{"formula": "AgInSn", "sg": "F-43m", "xc": "PBEsol", "softest optical mode frequency at q = 0 (negative if unstable) [cm-1]": 64.48}
{"formula": "ordered SnTaS0.5Se3.5", "sg": "No. 156", "case": "+0.8% biaxial strain in the (0001) plane", "xc": "LDA", "computed Eg [eV]": 0.00}
{"formula": "GaFe6Ge2", "sg": "No. 189", "xc": "rMGGAC", "magnetic moment [μB per atom]": 1.62}
{"formula": "C3H6S", "sg": "No. 14", "xc": "mTASK", "remark": "doubtful", "me* [m_e]": 5.56}